Relaxed structures from a DFT study of interstitial H near the interface of nitrided SiO2 on 4H-SiC(11-20)

They can include metastable forms and reference structures, such as a clean host or a free molecule. Learned potentials proposed many of the starting structures, and made any amorphous part.

A periodic cell (C68H5N12O60Si107, charge -1), relaxed in HSE06:
252
Lattice="10.6618 0 0 0 10.0772 0 0.2082 1.0451 27.3764" pbc="T T T"
Si 2.629 0.161 0.613
C 2.719 2.123 0.577
Si 8.01 0.402 0.739
Si 0.944 2.874 0.656
Si 9.945 5.381 0.718
Si 6.19 7.813 0.731
C 6.299 9.687 0.717
Si 6.261 2.847 0.804
Si 4.587 5.275 0.796
Si 0.938 7.834 0.788
N 7.845 2.147 0.927
N 0.868 4.636 0.867
N 6.208 4.597 0.913
N 4.623 7.026 0.923
N 10.015 7.13 0.918
N 1.003 9.596 0.864
C 0.035 2.119 2.142
C 8.929 4.659 2.143
C 3.616 9.649 2.133
Si 0.072 0.23 2.183
Si 5.372 0.257 2.213
Si 3.576 2.735 2.215
Si 8.906 2.769 2.192
C 3.577 4.632 2.228
Si 1.814 5.264 2.216
Si 7.16 5.276 2.213
C 1.876 7.144 2.228
C 7.205 7.163 2.158
Si 3.645 7.742 2.222
Si 8.98 7.792 2.194
C 8.96 9.694 2.16
C 5.339 2.138 2.256
Si 2.715 0.209 3.717
Si 8.065 0.24 3.739
C 2.686 2.107 3.73
Si 0.912 2.742 3.731
Si 9.818 5.274 3.737
Si 6.297 7.789 3.74
C 0.935 9.677 3.743
C 6.283 9.681 3.732
C 8.057 2.141 3.754
Si 6.266 2.758 3.772
C 0.93 4.635 3.752
C 6.28 4.652 3.763
Si 4.491 5.265 3.769
C 4.517 7.165 3.771
C 9.829 7.175 3.753
Si 0.955 7.784 3.761
Si 0.056 0.23 5.287
Si 5.39 0.229 5.276
C 0.043 2.123 5.273
C 5.374 2.123 5.286
Si 3.594 2.74 5.279
Si 8.933 2.752 5.293
C 3.6 4.63 5.287
C 8.935 4.641 5.269
Si 1.824 5.263 5.289
Si 7.162 5.273 5.294
C 1.841 7.16 5.285
C 7.175 7.167 5.273
Si 3.618 7.786 5.295
Si 8.948 7.791 5.289
C 3.611 9.675 5.261
C 8.941 9.679 5.273
C 2.709 2.121 6.813
C 8.041 2.125 6.818
Si 0.934 2.746 6.816
Si 6.265 2.75 6.822
C 0.938 4.634 6.815
C 6.27 4.639 6.816
Si 4.494 5.265 6.824
Si 9.827 5.269 6.812
C 4.504 7.161 6.822
C 9.836 7.163 6.811
Si 0.949 7.785 6.82
Si 6.279 7.788 6.813
C 0.944 9.674 6.819
C 6.274 9.676 6.805
Si 2.718 10.306 6.814
Si 8.05 10.309 6.816
C 5.373 2.123 8.341
C 10.707 2.12 8.344
C 3.603 4.635 8.346
C 8.936 4.635 8.332
C 1.841 7.16 8.339
C 7.171 7.162 8.334
Si 8.947 7.785 8.349
C 3.607 9.676 8.346
C 8.941 9.674 8.342
Si 5.384 10.308 8.346
Si 3.599 2.747 8.36
Si 8.931 2.747 8.36
Si 1.828 5.265 8.354
Si 7.163 5.268 8.353
Si 3.614 7.786 8.361
Si 10.716 10.305 8.366
C 2.705 2.121 9.894
C 8.038 2.121 9.885
Si 0.926 2.742 9.892
Si 6.263 2.75 9.878
C 0.934 4.63 9.873
C 6.27 4.638 9.874
Si 4.497 5.266 9.884
Si 9.819 5.258 9.882
C 4.512 7.164 9.888
C 9.842 7.155 9.863
Si 0.953 7.781 9.877
Si 6.288 7.785 9.877
C 0.945 9.671 9.904
C 6.277 9.673 9.864
Si 2.719 10.304 9.898
Si 8.054 10.306 9.887
C 5.372 2.132 11.396
C 10.699 2.116 11.415
Si 8.912 2.741 11.446
Si 3.587 2.754 11.44
C 3.606 4.646 11.403
C 8.933 4.631 11.395
Si 1.821 5.252 11.414
Si 7.16 5.263 11.421
C 1.852 7.161 11.386
C 7.18 7.164 11.392
Si 3.632 7.784 11.437
Si 8.969 7.776 11.408
C 3.61 9.681 11.434
C 8.941 9.669 11.41
Si 5.397 10.309 11.4
Si 10.712 10.299 11.461
Si 6.259 2.763 12.946
C 9.893 7.149 12.919
Si 0.986 7.775 12.936
C 6.294 9.67 12.929
C 2.661 2.133 13.014
C 8.009 2.091 12.99
Si 0.878 2.714 12.993
C 0.927 4.612 12.954
C 6.248 4.65 12.971
Si 9.81 5.245 12.986
Si 4.489 5.272 12.959
C 4.558 7.158 12.997
Si 6.334 7.772 12.964
Si 2.701 10.328 12.98
Si 8.069 10.29 12.975
C 0.949 9.666 13.053
N 5.222 2.126 14.218
N 2.015 7.099 14.19
N 7.343 7.124 14.248
N 10.559 1.995 14.279
N 3.503 4.612 14.265
N 9.008 9.572 14.3
Si 5.352 10.447 14.339
Si 3.65 2.868 14.434
C 8.934 4.615 14.42
Si 7.3 5.337 14.424
Si 1.897 5.357 14.363
Si 8.951 7.8 14.389
Si 8.977 2.812 14.495
Si 3.583 7.815 14.45
C 3.652 9.679 14.45
Si 10.579 10.338 14.531
H 3.143 10.037 15.353
O 6.333 10.112 15.572
H 8.402 2.229 15.732
O 6.408 4.95 15.735
O 1.043 5.177 15.735
O 9.726 7.27 15.714
O 4.117 7.34 15.913
O 3.162 2.537 15.975
O 0.444 9.931 16.063
Si 10.682 6.213 16.5
O 4.147 4.708 17.112
Si 5.735 5.072 17.162
Si 6.375 10.019 17.15
H 0.9 7.086 17.278
Si 3.34 3.343 17.383
Si 4.617 7.607 17.419
O 9.754 5.348 17.538
O 5.11 9.133 17.61
O 7.731 9.323 17.623
O 5.826 6.581 17.729
Si 0.538 9.986 17.688
O 6.41 1.413 17.768
O 0.419 1.45 18.125
O 1.915 3.584 18.082
O 6.416 4.024 18.187
O 1.945 9.442 18.284
O 4.233 2.532 18.48
O 3.446 7.363 18.51
O 10.068 9.187 18.549
Si 5.84 2.6 18.667
Si 0.949 2.674 19
Si 8.528 9.314 19.013
Si 9.963 5.068 19.101
O 10.305 3.525 19.423
Si 2.759 8.547 19.36
O 0.579 5.946 19.576
O 7.96 8.057 19.852
O 8.265 10.625 19.941
O 8.697 5.528 20.011
O 3.95 9.387 20.064
O 6.325 2.392 20.184
O 1.796 2.196 20.294
O 1.835 7.971 20.567
Si 8.505 6.916 20.834
Si 7.216 1.276 20.937
Si 0.75 6.834 20.901
O 9.966 7.446 21.321
Si 4.566 9.851 21.473
O 6.144 10.242 21.463
Si 2.33 1.868 21.761
O 3.734 1.095 21.863
O 8.079 2.041 22.085
O 1.142 5.84 22.121
O 7.516 6.696 22.086
O 1.173 0.982 22.483
O 4.324 8.648 22.529
O 2.599 3.198 22.655
O 9.734 4.169 22.692
O 7.044 4.28 22.943
Si 8.36 3.329 23.031
Si 0.215 5.195 23.279
Si 6.857 5.85 23.306
O 5.312 6.352 23.53
Si 4.939 7.924 23.826
O 10.178 6.379 24.085
O 6.388 8.567 24.07
Si 1.014 10.843 24.074
Si 2.311 3.386 24.234
O 1.199 4.531 24.363
O 10.124 10.739 24.44
O 1.878 9.578 24.536
O 8.587 2.804 24.554
O 7.662 6.025 24.709
O 1.657 2.04 24.836
O 7.551 10.549 25.025
O 3.614 3.722 25.109
O 3.993 8.241 25.115
O 8.872 8.285 25.096
Si 8.886 1.356 25.194
Si 9.065 6.685 25.183
Si 7.417 8.963 25.217
Si 2.835 9.174 25.773
Si 4.046 3.983 26.641
O 9.486 6.13 26.637
O 6.878 8.42 26.63
O 3.379 10.487 26.62
O 9.155 1.341 26.78
O 5.596 3.466 26.85
H 0.412 3.609 26.798
O 1.887 8.366 26.805
O 4.116 5.609 26.861
H 5.967 11.076 27.203

A periodic cell (C68H5N12O60Si107, charge -1), relaxed in HSE06:
252
Lattice="10.6618 0 0 0 10.0772 0 0.2082 1.0451 27.3764" pbc="T T T"
Si 2.632 0.17 0.61
C 2.724 2.133 0.571
Si 0.952 2.888 0.646
Si 8.016 0.411 0.738
Si 9.954 5.39 0.698
Si 6.209 7.819 0.731
C 6.304 9.694 0.714
Si 6.263 2.858 0.795
Si 4.592 5.287 0.789
Si 0.937 7.846 0.791
N 7.846 2.157 0.926
N 0.877 4.648 0.869
N 6.212 4.608 0.912
N 4.637 7.038 0.923
N 10.015 7.138 0.92
N 1.006 9.607 0.868
C 0.039 2.135 2.137
C 8.934 4.674 2.135
C 3.619 9.665 2.136
Si 0.074 0.245 2.179
Si 5.375 0.27 2.207
Si 3.58 2.75 2.205
Si 8.909 2.784 2.184
C 3.582 4.647 2.227
Si 1.82 5.28 2.213
Si 7.165 5.29 2.209
C 1.881 7.16 2.233
C 7.21 7.177 2.17
Si 3.652 7.758 2.216
Si 8.983 7.805 2.193
C 8.962 9.707 2.166
C 5.343 2.152 2.253
Si 2.719 0.227 3.712
Si 8.068 0.258 3.737
C 2.69 2.126 3.726
Si 0.915 2.761 3.722
Si 9.822 5.293 3.731
Si 6.3 7.807 3.739
C 0.938 9.696 3.743
C 6.286 9.7 3.731
C 8.061 2.16 3.753
Si 6.269 2.776 3.766
C 0.934 4.654 3.752
C 6.284 4.669 3.763
Si 4.495 5.283 3.764
C 4.521 7.184 3.77
C 9.835 7.193 3.756
Si 0.96 7.803 3.759
Si 0.058 0.252 5.281
Si 5.392 0.251 5.271
C 0.046 2.145 5.269
C 5.377 2.146 5.285
Si 3.596 2.762 5.271
Si 8.936 2.774 5.288
C 3.603 4.652 5.286
C 8.938 4.663 5.271
Si 1.827 5.285 5.284
Si 7.164 5.295 5.291
C 1.844 7.182 5.286
C 7.178 7.189 5.276
Si 3.621 7.808 5.29
Si 8.951 7.812 5.286
C 3.613 9.697 5.26
C 8.944 9.701 5.274
C 2.712 2.147 6.809
C 8.043 2.152 6.818
Si 0.937 2.771 6.808
Si 6.267 2.775 6.817
C 0.94 4.66 6.814
C 6.272 4.664 6.82
Si 4.496 5.291 6.82
Si 9.83 5.295 6.812
C 4.506 7.187 6.82
C 9.838 7.189 6.814
Si 0.951 7.811 6.815
Si 6.28 7.814 6.809
C 0.946 9.7 6.816
C 6.276 9.702 6.805
Si 2.72 10.331 6.807
Si 8.052 10.335 6.812
C 10.709 2.15 8.338
C 5.375 2.154 8.34
C 3.604 4.664 8.347
C 8.936 4.664 8.344
Si 1.829 5.295 8.348
C 1.841 7.189 8.338
C 7.172 7.192 8.334
Si 8.947 7.815 8.345
C 3.609 9.705 8.343
C 8.943 9.704 8.342
Si 5.385 10.337 8.34
Si 3.601 2.775 8.353
Si 8.933 2.775 8.356
Si 7.163 5.299 8.352
Si 3.615 7.815 8.354
Si 10.718 10.334 8.358
C 2.707 2.153 9.889
C 8.038 2.155 9.887
Si 0.929 2.773 9.881
Si 6.263 2.782 9.875
C 0.935 4.662 9.874
C 6.27 4.671 9.881
Si 4.497 5.3 9.882
Si 9.822 5.295 9.886
C 4.512 7.196 9.882
C 9.841 7.19 9.867
Si 0.955 7.815 9.872
Si 6.286 7.82 9.87
C 0.946 9.704 9.896
C 6.278 9.708 9.863
Si 2.721 10.334 9.892
Si 8.054 10.339 9.883
C 5.376 2.168 11.396
C 10.699 2.151 11.401
Si 3.587 2.784 11.435
Si 8.916 2.767 11.441
C 3.614 4.677 11.408
C 8.919 4.662 11.422
Si 1.829 5.292 11.407
Si 7.148 5.307 11.424
C 1.85 7.197 11.384
C 7.179 7.203 11.389
Si 3.63 7.819 11.427
Si 8.965 7.823 11.403
C 3.613 9.716 11.428
C 8.94 9.715 11.412
Si 5.398 10.344 11.399
Si 10.719 10.331 11.454
C 0.924 4.651 12.938
Si 9.836 5.311 12.937
C 9.889 7.197 12.921
Si 0.994 7.82 12.942
Si 6.319 7.819 12.949
C 6.296 9.714 12.931
C 2.662 2.167 13.001
C 8.012 2.151 13.004
Si 0.883 2.749 12.971
Si 6.247 2.79 12.953
C 6.259 4.683 12.994
Si 4.474 5.309 12.972
C 4.554 7.192 12.979
C 0.949 9.707 13.033
Si 8.075 10.323 12.987
Si 2.703 10.358 12.977
N 5.222 2.156 14.218
N 2.019 7.123 14.185
N 7.324 7.162 14.236
N 10.559 2.051 14.25
N 3.482 4.639 14.273
N 9.014 9.609 14.302
Si 3.64 2.886 14.437
Si 1.876 5.394 14.374
Si 3.585 7.844 14.443
Si 8.936 7.854 14.399
C 3.651 9.708 14.448
Si 5.354 10.473 14.363
Si 8.992 2.798 14.499
C 8.986 4.701 14.518
Si 7.228 5.408 14.454
Si 10.613 10.375 14.554
H 3.124 10.057 15.345
O 6.353 10.134 15.577
O 0.908 5.185 15.68
O 9.631 7.14 15.694
H 8.415 2.294 15.761
O 6.423 4.971 15.787
O 4.194 7.322 15.846
O 3.155 2.499 15.945
Si 9.977 5.543 15.887
O 0.489 10.037 16.009
O 4.096 4.638 17.1
Si 5.669 5.039 17.206
Si 6.397 9.999 17.166
H 0.999 8.264 17.273
Si 3.285 3.264 17.39
O 9.532 5.12 17.372
Si 4.578 7.606 17.391
O 5.113 9.116 17.574
O 7.751 9.306 17.637
Si 0.666 9.649 17.732
O 6.396 1.397 17.773
O 5.745 6.545 17.765
O 1.829 3.439 18.013
O 0.374 1.228 18.088
O 6.356 3.985 18.212
O 3.311 7.376 18.345
O 4.193 2.476 18.485
Si 5.796 2.55 18.698
O 10.064 9.11 18.727
O 2.073 9.703 18.721
Si 0.839 2.491 18.909
Si 9.86 4.949 18.947
Si 8.528 9.267 19.059
O 10.198 3.409 19.258
O 0.466 5.876 19.356
Si 2.801 8.472 19.425
O 8.613 5.456 19.866
O 7.875 8.013 19.865
O 8.188 10.578 19.969
O 6.258 2.328 20.216
O 4.174 8.948 20.159
O 1.646 2.233 20.3
O 1.864 7.747 20.544
Si 0.697 6.673 20.742
Si 8.452 6.814 20.753
Si 7.164 1.219 20.976
O 9.934 7.284 21.234
Si 4.58 9.715 21.498
O 3.642 0.935 21.592
O 6.124 10.198 21.572
Si 2.29 1.786 21.677
O 1.068 5.626 21.934
O 7.492 6.565 22.033
O 8.028 1.983 22.119
O 1.169 0.925 22.49
O 2.715 3.047 22.628
O 9.65 4.118 22.666
O 4.286 8.672 22.699
O 6.976 4.201 23.003
Si 8.307 3.269 23.053
Si 0.193 5.1 23.178
Si 6.853 5.79 23.303
O 5.323 6.319 23.58
Si 4.961 7.885 23.913
O 10.244 6.314 24.033
O 6.427 8.502 24.116
Si 1.059 10.796 24.079
Si 2.356 3.315 24.174
O 1.202 4.424 24.232
O 1.933 9.532 24.542
O 10.178 10.703 24.492
O 8.596 2.76 24.573
O 7.721 5.98 24.672
O 1.722 1.986 24.837
O 7.603 10.497 25.048
O 3.612 3.733 25.094
Si 9.13 6.634 25.127
O 8.931 8.234 25.07
Si 8.925 1.322 25.21
O 4.045 8.194 25.229
Si 7.48 8.911 25.231
Si 2.865 9.15 25.799
Si 4.046 3.991 26.621
O 9.538 6.114 26.608
O 3.393 10.477 26.641
O 6.963 8.395 26.666
O 9.178 1.339 26.801
O 5.597 3.476 26.845
H 0.422 3.627 26.786
O 1.888 8.364 26.823
O 4.118 5.615 26.86
H 5.976 11.079 27.196

A periodic cell (C136H9N24O120Si214, charge +1), relaxed in HSE06:
503
Lattice="10.6618 10.0772 0 -10.6618 10.0772 0 0.2082 1.0451 27.3764" pbc="T T T"
Si -8.03 10.245 0.615
Si 2.632 10.246 0.615
C -7.94 12.206 0.581
C 2.722 12.207 0.582
Si 0.949 2.881 0.655
Si -0.711 5.387 0.693
Si -4.464 7.815 0.727
Si 6.198 7.814 0.728
C -4.361 9.688 0.719
C 6.301 9.688 0.719
Si -2.65 10.48 0.74
Si 8.012 10.48 0.741
Si 0.949 12.959 0.655
Si -0.71 15.464 0.694
Si 4.589 5.282 0.797
Si 0.938 7.842 0.787
Si -4.4 12.928 0.801
Si 6.262 12.929 0.802
Si 4.59 15.359 0.799
Si 0.938 17.919 0.789
N -4.452 4.602 0.918
N 0.872 4.641 0.87
N -6.033 7.033 0.929
N 4.629 7.032 0.928
N -0.647 7.134 0.919
N -9.656 9.602 0.873
N 1.006 9.603 0.872
N -2.816 12.226 0.931
N 7.846 12.226 0.932
N -4.452 14.678 0.918
N 0.873 14.719 0.871
N -0.647 17.211 0.92
C 0.038 2.126 2.147
C -1.729 4.666 2.135
C -7.044 9.656 2.141
C 3.618 9.656 2.141
C 0.038 12.204 2.147
C -1.729 14.743 2.135
Si 0.074 0.237 2.185
Si -1.753 2.775 2.189
C 3.579 4.639 2.235
Si -3.498 5.282 2.211
Si 1.817 5.271 2.215
C -3.454 7.169 2.166
C 1.877 7.151 2.233
C 7.208 7.169 2.166
Si -7.014 7.75 2.222
Si 3.648 7.75 2.221
Si -1.68 7.797 2.193
C -1.7 9.699 2.167
C 8.962 9.699 2.168
Si -5.287 10.339 2.213
Si 0.074 10.314 2.184
Si 5.374 10.339 2.213
Si -7.082 12.819 2.214
Si 3.58 12.819 2.215
Si -1.753 12.853 2.189
C 3.58 14.716 2.236
Si 1.817 15.348 2.216
Si -3.498 15.359 2.211
C 1.878 17.228 2.235
Si -1.68 17.874 2.193
C -5.319 12.22 2.261
C 5.343 12.22 2.262
Si 0.916 2.75 3.73
Si -0.841 5.282 3.731
Si -4.362 7.796 3.739
Si 6.3 7.796 3.739
C -4.376 9.689 3.739
C 6.287 9.688 3.739
Si -7.944 10.294 3.718
Si -2.594 10.324 3.74
Si 2.718 10.293 3.717
Si 8.068 10.324 3.74
C -7.972 12.192 3.738
C 2.69 12.192 3.738
Si 0.916 12.827 3.73
Si -0.841 15.359 3.732
C 0.933 4.643 3.758
C -4.378 4.659 3.77
Si 4.494 5.273 3.77
C -6.142 7.173 3.779
C -0.83 7.182 3.76
C 4.52 7.173 3.777
Si 0.958 7.792 3.761
C -9.724 9.685 3.752
C 0.938 9.685 3.751
C -2.601 12.226 3.761
C 8.062 12.226 3.762
Si -4.392 12.843 3.771
Si 6.27 12.842 3.771
C -4.378 14.736 3.77
C 0.933 14.72 3.759
Si 4.494 15.35 3.77
C -0.829 17.259 3.761
Si 0.958 17.869 3.763
Si 0.059 0.238 5.288
C 0.048 2.131 5.283
Si -1.724 2.761 5.294
C -1.724 4.65 5.279
C 3.603 4.639 5.297
Si -3.497 5.282 5.294
Si 1.826 5.272 5.288
C -3.485 7.176 5.283
C 1.843 7.169 5.294
C 7.177 7.176 5.283
Si -7.041 7.796 5.296
Si -1.712 7.799 5.289
Si 3.62 7.795 5.295
C -7.048 9.684 5.271
C -1.718 9.688 5.283
C 3.614 9.684 5.271
C 8.945 9.687 5.284
Si -5.269 10.315 5.276
Si 0.058 10.315 5.287
Si 5.393 10.315 5.276
C -5.283 12.21 5.295
C 0.047 12.209 5.282
C 5.379 12.21 5.296
Si -7.064 12.827 5.278
Si -1.725 12.838 5.293
Si 3.598 12.826 5.278
C -1.724 14.727 5.279
C 3.603 14.716 5.297
Si 1.827 15.349 5.289
Si -3.498 15.36 5.294
C 1.844 17.246 5.298
Si -1.712 17.876 5.289
Si 0.939 2.756 6.817
C -4.388 4.649 6.83
C 0.941 4.644 6.827
Si -0.831 5.28 6.816
Si 4.496 5.276 6.825
C -6.156 7.172 6.834
C -0.824 7.173 6.824
C 4.506 7.172 6.832
Si -4.381 7.799 6.813
Si 0.951 7.796 6.821
Si 6.281 7.798 6.812
C -9.714 9.684 6.832
C -4.385 9.686 6.816
C 0.947 9.685 6.83
C 6.277 9.686 6.816
Si -7.94 10.317 6.814
Si -2.608 10.319 6.817
Si 2.721 10.315 6.813
Si 8.053 10.32 6.817
C -7.947 12.209 6.824
C -2.616 12.213 6.831
C 2.714 12.209 6.824
C 8.046 12.213 6.832
Si -4.393 12.838 6.823
Si 0.939 12.832 6.816
Si 6.269 12.837 6.823
C -4.389 14.726 6.83
C 0.941 14.721 6.827
Si -0.832 15.356 6.815
Si 4.497 15.352 6.825
C -0.823 17.25 6.825
Si 0.951 17.873 6.824
C -3.489 7.174 8.346
C 7.174 7.174 8.347
Si -5.274 10.321 8.344
Si 5.386 10.319 8.344
Si -1.714 17.875 8.349
C 0.051 2.131 8.359
Si -1.725 2.758 8.364
C -1.723 4.646 8.357
C 3.606 4.647 8.361
Si -3.496 5.281 8.354
Si 1.83 5.278 8.355
C 1.841 7.172 8.353
Si -7.045 7.8 8.361
Si -1.714 7.797 8.351
Si 3.615 7.798 8.361
C -7.051 9.688 8.359
C -1.718 9.686 8.357
C 3.61 9.688 8.357
C 8.945 9.686 8.358
Si 0.058 10.315 8.367
C -5.283 12.214 8.354
C 0.05 12.209 8.357
C 5.379 12.213 8.354
Si -7.058 12.837 8.361
Si -1.726 12.834 8.363
Si 3.604 12.833 8.36
C -1.723 14.723 8.357
C 3.606 14.723 8.361
Si -3.498 15.359 8.355
Si 1.832 15.352 8.354
C 1.843 17.248 8.363
Si 0.057 20.394 8.367
Si 0.933 2.756 9.895
C 0.938 4.643 9.892
C -4.388 4.651 9.892
Si -0.837 5.275 9.891
Si 4.499 5.281 9.888
C -6.149 7.176 9.903
C -0.822 7.17 9.884
C 4.512 7.178 9.899
Si -4.372 7.802 9.875
Si 0.957 7.793 9.883
Si 6.285 7.801 9.874
C -9.712 9.682 9.923
C -4.382 9.689 9.876
C 0.948 9.683 9.918
C 6.279 9.688 9.875
Si -7.937 10.32 9.899
Si -2.605 10.318 9.89
Si 2.723 10.313 9.9
Si 8.054 10.321 9.889
C -7.951 12.212 9.91
C -2.62 12.212 9.905
C 2.711 12.21 9.908
C 8.042 12.213 9.905
Si -4.396 12.841 9.881
Si 0.932 12.825 9.892
Si 6.266 12.839 9.881
C -4.389 14.729 9.893
C 0.938 14.718 9.892
Si -0.839 15.35 9.889
Si 4.503 15.355 9.884
C -0.818 17.246 9.885
Si 0.955 17.872 9.885
C 0.041 2.133 11.433
C -1.738 4.642 11.438
C 3.619 4.658 11.426
Si -3.509 5.284 11.424
Si 1.833 5.268 11.418
C -3.487 7.181 11.406
C 1.852 7.174 11.405
C 7.179 7.182 11.405
Si -7.022 7.808 11.432
Si -1.694 7.799 11.414
Si 3.633 7.797 11.439
C -7.047 9.697 11.448
C -1.72 9.69 11.432
C 3.613 9.695 11.446
C 8.941 9.693 11.432
Si -5.258 10.328 11.402
Si 5.399 10.321 11.402
C -5.281 12.227 11.414
C 0.04 12.203 11.428
C 5.382 12.223 11.414
Si -7.069 12.846 11.446
Si -1.744 12.82 11.45
Si 3.595 12.833 11.443
C -1.738 14.716 11.436
C 3.622 14.73 11.424
Si 1.839 15.331 11.409
Si -3.513 15.364 11.425
C 1.865 17.243 11.431
Si -1.706 17.881 11.402
Si -1.744 2.749 11.451
Si 0.057 10.303 11.466
Si 0.05 20.398 11.458
Si -0.818 5.285 12.945
C -0.77 7.171 12.943
C -4.365 9.694 12.943
C 6.298 9.691 12.941
Si -0.825 15.358 12.938
C -0.775 17.249 12.935
Si 0.952 17.906 12.895
Si 0.89 2.725 12.998
C 0.929 4.625 12.963
Si 4.479 5.291 12.982
C -6.121 7.165 13.01
C 4.558 7.173 13.004
Si -4.331 7.8 12.959
Si 0.999 7.788 12.957
Si 6.321 7.797 12.959
Si -7.949 10.349 12.985
Si -2.583 10.297 12.996
Si 2.709 10.331 12.99
Si 8.071 10.303 12.995
C -7.996 12.225 13.03
C -2.643 12.204 13.027
C 2.666 12.219 13.027
C 8.02 12.205 13.029
Si 0.887 12.776 12.99
Si 6.252 12.844 12.963
Si -4.41 12.853 12.961
C -4.395 14.741 13.004
C 0.928 14.696 12.955
C 6.267 14.737 13.003
Si 4.49 15.354 12.972
C 0.952 9.678 13.069
C 0.953 19.765 13.069
N 2.018 7.106 14.217
N -5.436 12.228 14.238
N 5.225 12.215 14.239
N -0.09 2.005 14.31
N 3.489 4.628 14.293
N -3.337 7.139 14.255
N -1.648 9.579 14.333
N 9.016 9.58 14.33
N -0.088 12.081 14.307
N 3.49 14.699 14.289
N -3.327 17.215 14.255
N 1.977 17.225 14.31
Si -3.416 5.382 14.449
Si 1.881 5.375 14.392
Si -1.721 7.817 14.417
Si -5.296 10.478 14.357
Si 5.351 10.45 14.359
Si 1.88 15.355 14.383
Si -3.422 15.459 14.448
Si -1.729 17.901 14.41
Si -1.672 2.771 14.522
C -1.664 4.671 14.533
Si 3.59 7.822 14.465
Si -6.984 7.866 14.471
C -6.999 9.707 14.468
C 3.653 9.688 14.466
Si -1.67 12.839 14.517
Si 3.649 12.93 14.453
Si -7.018 12.959 14.458
C -1.66 14.747 14.528
Si -0.061 10.326 14.558
Si -0.069 20.418 14.557
H 1.488 17.492 15.17
H 3.144 10.041 15.372
H -7.499 10.06 15.378
O -4.321 10.116 15.579
O 6.346 10.117 15.574
O 0.916 5.163 15.706
O -1.021 7.114 15.726
O 0.925 15.27 15.705
O -0.97 17.197 15.7
O -4.217 4.946 15.781
H -2.244 12.356 15.79
H 8.416 12.35 15.789
O -4.186 15.02 15.799
Si -0.681 5.508 15.903
O -6.532 7.338 15.922
O 4.173 7.325 15.894
Si -0.697 15.577 15.897
O -7.507 12.602 15.985
O 3.146 12.615 15.981
O 0.439 9.913 16.078
O 0.456 19.956 16.065
O 4.161 4.68 17.101
O 4.151 14.765 17.106
Si -4.275 10.024 17.163
Si 6.38 10.016 17.157
Si -4.924 15.133 17.215
Si 5.734 15.128 17.209
O -1.118 5.074 17.395
Si -6.03 7.602 17.446
Si 4.624 7.598 17.419
Si -7.32 13.402 17.403
Si 3.337 13.403 17.406
O -1.11 15.161 17.394
O -5.54 9.126 17.609
O 5.119 9.122 17.605
O -2.91 9.334 17.601
O 7.752 9.335 17.596
O -4.829 6.569 17.74
O 5.829 6.571 17.749
Si 0.531 9.977 17.715
Si 0.532 20.051 17.711
O -4.256 11.5 17.756
O 6.4 11.492 17.758
O 0.428 1.446 18.103
O 1.912 3.578 18.076
O 0.414 11.525 18.125
O 1.903 13.657 18.069
O -4.253 14.083 18.231
O 6.406 14.078 18.22
O -8.722 9.396 18.255
O 1.942 9.419 18.269
O 3.415 7.331 18.45
O -6.435 12.588 18.494
O 4.224 12.591 18.492
O 3.424 17.407 18.474
O -0.601 19.247 18.55
O -0.599 9.166 18.556
Si 5.831 12.648 18.7
Si -4.829 12.653 18.703
Si 0.95 2.668 19.007
Si -0.791 5.024 18.977
Si -2.145 9.287 19.017
Si 8.513 9.295 19.014
Si 0.946 12.749 19.012
Si -0.79 15.112 18.982
O 0.436 6.027 19.323
Si 2.737 8.494 19.342
O 0.434 16.123 19.319
O -0.352 3.53 19.405
Si -7.927 8.499 19.353
O -0.35 13.622 19.41
O -2.769 8.022 19.797
O -2.768 18.109 19.8
O -2.047 5.493 19.89
O -2.408 10.592 19.947
O 8.256 10.6 19.942
O -2.048 15.583 19.887
O -6.73 9.307 20.064
O 3.939 9.292 20.062
O -4.352 12.417 20.207
O 6.309 12.421 20.205
O -8.869 12.247 20.286
O 1.798 12.272 20.291
O 1.783 7.89 20.499
O 1.778 17.977 20.508
Si 0.657 6.771 20.748
Si -2.231 6.858 20.766
Si -2.235 16.945 20.769
Si 0.653 16.856 20.752
Si -3.464 11.295 20.963
Si 7.198 11.297 20.96
O -0.764 7.389 21.227
O -0.767 17.474 21.232
O -4.532 10.166 21.445
O 6.133 10.166 21.44
Si -6.111 9.787 21.476
Si 4.553 9.782 21.469
O -6.934 11.119 21.826
O 3.732 11.119 21.81
Si -8.323 11.919 21.758
Si 2.346 11.923 21.757
O 1.027 5.702 21.908
O 1.023 15.78 21.904
O -3.201 6.619 22.023
O -3.202 16.7 22.025
O -2.62 12.055 22.116
O 8.042 12.056 22.115
O -6.355 8.598 22.539
O 4.31 8.602 22.542
O -9.49 11.054 22.482
O 1.177 11.06 22.481
O -8.009 13.243 22.636
O 2.667 13.243 22.64
O -0.988 4.119 22.663
O -0.988 14.196 22.663
O -3.665 14.307 22.948
O 6.996 14.305 22.949
Si -2.347 3.283 23.046
Si -2.347 13.361 23.047
Si 0.177 5.154 23.178
Si 0.177 15.231 23.177
Si -3.824 5.806 23.294
Si -3.824 15.884 23.295
O -5.357 6.322 23.553
O 5.305 6.323 23.555
Si -5.725 7.895 23.846
Si 4.938 7.897 23.847
O -0.477 6.366 23.991
O -0.476 16.444 23.99
O -4.274 8.54 24.072
O 6.391 8.538 24.073
Si -9.645 10.85 24.079
Si 1.019 10.854 24.077
Si 2.32 3.393 24.203
O 1.205 4.541 24.25
Si 2.324 13.472 24.204
O 1.21 14.62 24.244
O -0.53 10.737 24.446
O 10.13 10.735 24.448
O -8.768 9.592 24.54
O 1.897 9.597 24.538
O -2.096 12.861 24.571
O 8.565 12.86 24.57
O -2.969 5.995 24.665
O -2.967 16.072 24.665
O -9.011 12.139 24.823
O 1.651 12.143 24.823
O -3.103 10.522 25.031
O 7.558 10.522 25.033
Si -1.564 6.664 25.126
O -6.665 8.235 25.131
O 3.999 8.237 25.133
O -1.78 8.261 25.062
O -7.064 13.824 25.108
O 3.6 13.827 25.11
Si -1.562 16.742 25.126
O -1.777 18.339 25.062
Si -3.234 8.935 25.212
Si 7.43 8.935 25.214
Si -1.775 11.415 25.203
Si 8.886 11.415 25.204
Si -7.821 9.178 25.779
Si 2.842 9.181 25.778
O -1.127 6.132 26.592
O -3.758 8.405 26.638
O 6.907 8.403 26.639
O -7.278 10.492 26.629
O 3.385 10.493 26.629
Si -6.619 14.07 26.637
Si 4.044 14.071 26.64
O -1.124 16.209 26.591
H 0.416 3.617 26.796
O 1.887 8.376 26.807
O -1.502 11.408 26.789
O 9.16 11.409 26.79
H 0.417 13.696 26.796
O 1.888 18.451 26.81
O 4.114 5.617 26.867
O -5.07 13.55 26.851
O 5.592 13.551 26.852
O 4.114 15.696 26.869
H -4.691 11.079 27.204
H 5.972 11.079 27.204
